DFT results

compound  symmetry  case  expt.  method  calculated smallest direct gap [eV]
tetragonal TiBaO3  P4mm, tetragonal  -1.5% (100) biaxial strain  unstrained TiBaO3 (P4mm): smallest direct gap 3.05 eV (298 K, optical absorption)  GW (G0W0 from PBE)  3.494
ordered CdSe0.25Te0.75  R3m, rhombohedral  -  -  DFT-PBEsol  0.383